First-principles data

When atomic F adsorbed on Si-terminated IrSi(011) (axes b < a < c) is calculated with rev-vdW-DF2, the d_min(F–Si), adsorbate F to surface Si is 1.62 Å.
We ran rev-vdW-DF2 on atomically adsorbed fluorine on the Si termination of tetragonal MoSi2(112) after preadsorption of 7.3 Si atoms per nm² (1.24 nm² cell) (remark: the surface itself rearranges; the layer rearranges into a lower form than its reference; the search may have missed a lower arrangement of the layer) and found that its d_min(F–Si), adsorbate F to surface Si is 1.63 Å.
We ran rev-vdW-DF2 on MoF6 adsorbed on Si-terminated Mo3Si(110) and found that its d_min(F–Si), adsorbate F to surface Si is 1.74 Å, its d_min(F–Mo), adsorbate F to surface Mo is 2.27 Å and its length of the longest Mo-F bond within the adsorbed species is 2.23 Å.
We ran r2SCAN+rVV10 on atomic F adsorbed on Si(111), with one H on each top Si atom (coverage 0.87 per nm²) (remark: a bond of the surface opens) and found that its d_min(F_ads-Si_surf) is 1.63 Å.
We ran rev-vdW-DF2 on WF6 adspecies on the Si termination of tetragonal WSi2(112) and found that its d_min(F–Si), adsorbate F to surface Si is 1.73 Å and its length of the longest W-F bond within the adsorbed species is 2.27 Å.
We ran r2SCAN+rVV10 on atomic F adsorbed on amorphous Si2N2O with 1.7 NH2, 3.4 OH and 3.4 NH per nm² (coverage 0.85 per nm²) (remark: one small patch, and a learned potential made the glass; the surface is metastable, as it has a lower form; a bond of the surface opens) and found that its d_min(F_ads-Si_surf) is 1.60 Å.
We ran vdW-DF2 on XeF2/CoSi2(111), clean surface, Si-Co-Si trilayer termination (coverage 0.91 per nm², reacted: split into Xe (unbound) and 2 × F (on Si), 2 Xe-F bonds opened) and found that its d_min(F_ads-Si_surf) is 1.64 Å.
We ran rev-vdW-DF2 on atomic F adsorbed on Si-terminated ZrSi2(021) (axes c < a < b) and found that its d_min(F–Si), adsorbate F to surface Si is 1.73 Å and its d_min(F–Zr), adsorbate F to surface Zr is 2.37 Å.
When atomic F adsorbed on α-quartz SiO2(10-10) with 7.6 vicinal silanols per nm² (coverage 0.76 per nm²) is calculated with r2SCAN+rVV10, the d_min(F_ads-Si_surf) is 1.64 Å.
When adsorbed F2 on β-Si3N4(0001) with surface densities of 6.0 nm⁻² NH2 and 6.0 nm⁻² NH (coverage 0.67 per nm², reacted: split into NH2F (with NH2 from the surface, unbound) and F (on Si), 1 F-F bond opened) is calculated with r2SCAN+rVV10, the d_min(F_ads-Si_surf) is 1.61 Å, the d_min(F_ads-N_surf) is 1.45 Å and the d_min(H···F) for N-H···F hydrogen bonds donated by the surface is 2.09 Å.
We ran rev-vdW-DF2 on atomic F adsorbed on Si-terminated NbSi2(10-12) and found that its d_min(F–Si), adsorbate F to surface Si is 1.71 Å and its d_min(F–Nb), adsorbate F to surface Nb is 2.36 Å.
When atomic F adsorbed on Si0.5Ge0.5(100)-(2×1), with one H on each dimer atom (coverage 0.82 per nm²) is calculated with r2SCAN+rVV10 (remark: one random arrangement of the alloy; a bond of the surface opens), the d_min(F_ads-Si_surf) is 1.62 Å.